{"formula": "ScSiTe3", "sg": "R-3, No. 148", "xc": "HSE06", "computed smallest direct gap [eV]": 1.80}
{"formula": "Li2CoAlO4", "sg": "C2/m, No. 12", "xc": "r2SCAN+U", "crystallographic density D_x [g/cm3]": 4.26, "formation energy with respect to competing phases [meV per atom]": -1}
{"formula": "K2MgH4", "sg": "I4/mmm, No. 139", "xc": "the Bethe-Salpeter equation (on r2SCAN's bands)", "BSE binding energy of the lowest singlet exciton [eV]": 0.825, "exciton singlet–triplet splitting [meV]": 305.1}
{"formula": "Tl2NiMnO6", "sg": "R-3, No. 148", "xc": "r2SCAN+U", "heat of formation [eV atom⁻¹]": -1.22}